First-principles data

At the optB88-vdW//rev-vdW-DF2 level, the reaction 2 Rh(acac)(CO)2(g) + 5 Al(CH3)3(g) → Rh2Al5(s) + 2 CH3CCC(CH3)O(g) + 13/2 C2H2(g) + 6 CO(g) + 17 H2(g) (acac: acetylacetonate) (remark: this method missed its lab check, putting depositions too far uphill) shows an electronic energy change of the reaction, ΔE of 26.20 eV, a ΔG_rxn (200 °C, each gas at 1 bar) of 8.13 eV, a ΔG_rxn (300 °C, each gas at 1 bar) of 5.12 eV and a ΔG_rxn (400 °C, each gas at 1 bar) of 2.08 eV.
At the r²SCAN+rVV10 level, (cyclopentadienyl)tris(dimethylamido)hafnium adsorbed on a full inhibitor layer of octylphosphonic acid (bound by OctPO3H2 → PC8H18O3* + ½ H2; 5.4 per nm²) on bare W(110) (1.48 nm² cell) shows a closest H···H contact between the adsorbed molecule and the inhibitor layer of 2.18 Å, a z-position of the precursor Hf relative to the top heavy atom of the undisturbed layer of 3.2 Å and a total Bader charge of the adsorbed molecule of 0.01 e.
At the HSE level, O on P's site in zinc-blende GaP (F-43m) (charge 0, spin 1/2, about C3v symmetry) shows a spin population summed over all Ga atoms of 0.61 electrons, a spin population summed over all O atoms of 0.10 electrons and a spin population summed over all P atoms of 0.29 electrons.
At the HSE06 on r²SCAN+rVV10 geometries level, orthorhombic antipolar Hf0.5Zr0.5O2 (space group No. 61, Pbca) containing gadolinium on 12.5% and niobium on 12.5% of its cation sites (relaxed lattice parameters and positions (zero stress), one Hf12Zr12Gd4Nb4O64 SQS, no configurational averaging) (remark: not checked against measurements; 4f levels left out) shows a calculated energy gap (counting any defect levels) of 4.40 eV.